When monoclinic tetrathiafulvalene (C$_{6}$H$_{4}$S$_{4}$) (at a pressure of 0.5 GPa) is calculated with HSE06+D3(BJ) (remark: doubtful), the conduction-band effective mass is 1.25 m_e.
When 2H-CuAlO2 in P63/mmc (+2.4% uniaxial strain along [11-20]) is calculated with r2SCAN+D3(BJ), the conduction-band effective mass is 0.71 m_e.
When PbSnS$_{2}$ in Amm2 is calculated with HISS, the conduction-band effective mass is 0.21 m_e.
When NaS in Cmce is calculated with r2SCAN meta-GGA (remark: doubtful: it relaxed to a cell whose proportions differ from the given one's by over 8%), the conduction-band effective mass is 0.63 m_e.
When Li2HgGeS2Se2 in Fmm2 (+2% biaxial strain in the (001) plane, other dimensions held) is calculated with GLLB-SC, the conduction-band effective mass is 0.20 m_e.
We ran DFT-LDA on P$_{2}$S$_{3}$ in P2$_{1}$/c (at the lattice parameters of As$_{2}$S$_{3}$) and found that its conduction-band effective mass is 0.51 m_e.
When SrSiO3 in Pm-3m (-1.5% biaxial strain in the (001) plane) is calculated with r2SCAN meta-GGA, the conduction-band effective mass is 0.34 m_e.
When Hf$_{5}$SnN$_{8}$ in F-43m is calculated with GLLB-SC, the conduction-band effective mass is 0.41 m_e.
When a free-standing 2D crystal of InSe (uniaxial ε = +1.6% along the shortest lattice translation) is calculated with vdW-DF-C09, the conduction-band effective mass is 0.18 m_e.
When RbFeF6 in R-3m is calculated with r2SCAN meta-GGA (remark: doubtful), the conduction-band effective mass is 6.01 m_e.
When La2SiO5 in C2/c (+1.5% biaxial strain in the (001) plane) is calculated with r2SCAN meta-GGA, the conduction-band effective mass is 0.78 m_e.
We ran MS0 on Cd$_{3}$MgS$_{2}$Te$_{2}$ in R3m and found that its conduction-band effective mass is 0.14 m_e.
We ran rVV10 on SnPt2S3Se3 in P3m1 (-0.8% biaxial strain in the (0001) plane) (remark: doubtful: the gap is so narrow that the bands may be inverted) and found that its conduction-band effective mass is 0.47 m_e.
We ran r2SCAN meta-GGA on PbHg2S3 in P3m1 (on the lattice of PbCd2S3) and found that its conduction-band effective mass is 0.16 m_e.
We ran rev-vdW-DF2 on SnGeSe$_{2}$ in Pm (+1.5% strain along [010], no Poisson relaxation) (remark: doubtful) and found that its conduction-band effective mass is 0.25 m_e.
We ran r2SCAN meta-GGA on LiF$_{5}$ in I4$_{1}$/amd and found that its conduction-band effective mass is 0.53 m_e.
When BI$_{3}$ in P6$_{3}$/m is calculated with rev-vdW-DF2 (remark: doubtful: two programs disagree under rev-vdW-DF2), the conduction-band effective mass is 1.54 m_e.
When SrTlO6Br in P312 (on the lattice of SrTlO6I) is calculated with r2SCAN meta-GGA, the conduction-band effective mass is 0.46 m_e.
We ran mTASK on Cs$_{2}$SnCl$_{2}$At$_{2}$ in I4/mmm (at a pressure of 2 GPa) and found that its conduction-band effective mass is 0.28 m_e.
When face-centered cubic Ar is calculated with rMGGAC, the conduction-band effective mass is 0.62 m_e. Measurements on it find an electron mass of 0.5 m_e (solid, from Wannier series of Xe impurity, impurity exciton spectra).
When scheelite LuNbO4 in I41/a (+2.4% biaxial strain in the (001) plane) is calculated with r2SCAN meta-GGA, the conduction-band effective mass is 2.26 m_e.
When Sn2CdO3 in Pmn21 is calculated with rev-vdW-DF2, the conduction-band effective mass is 0.35 m_e.
We ran r2SCAN meta-GGA on Mg4Bi2O in I4/mmm (remark: doubtful: the gap is so narrow that the bands may be inverted) and found that its conduction-band effective mass is 0.23 m_e.
We ran AK13 on Ga$_{2}$AlB$_{2}$As$_{5}$ in Cm (-0.5% biaxial strain parallel to (010)) (remark: doubtful) and found that its conduction-band effective mass is 0.40 m_e.